First-principles data

At the HSE06 hybrid DFT level, Be$_{3}$WN$_{4}$ (beryllium tungsten nitride) [I$\bar{4}$2m] shows a theoretical E$_{g}$ (direct) of 4.54 eV. At the r2SCAN meta-GGA level, intermetallic Zr$_{2}$PtIn$_{2}$ [I4$_{1}$/amd] shows an average volume per atom of 22.2 Å³/atom.